r2SCAN+rVV10 predicts that InPS4 in C2/m has an energy of formation of -0.5 eV per atom. PBE predicts that intermetallic ScNi4Al8 in I4/mmm has a net moment of 0.0 μB per atom. r2SCAN+U, at the ground state's structure predicts that SrAl2S4 (strontium aluminum sulfide) in I-42d has an estimated depth of Eu²⁺'s 5d level below the conduction band of 0.59 eV. PBE predicts that H2N–Si(O)–NH–Si–NH2 dimers at −1% strain has a strain and crowding energy of 0.61 eV per dimer and an ionisation energy of 3.52 eV. r2SCAN gives LiBe3AlO5 (lithium beryllium aluminum oxide) in P3m1 a hole self-trapping energy of 0.92 eV and a depth of the self-trapped hole's level of 2.49 eV. r2SCAN gives TbIr2B2 (terbium iridium boride) in Fddd (remark: 4f moments left out) a net moment of 0.0 μB per atom. r2SCAN+rVV10 gives TlGa(BO3)2 in R-3 a net moment of 0.0 μB per atom. r2SCAN predicts that Ca3Pd15Sb2 (calcium palladium antimonide) in P4/mmm has a volume of 17 Å³ per atom.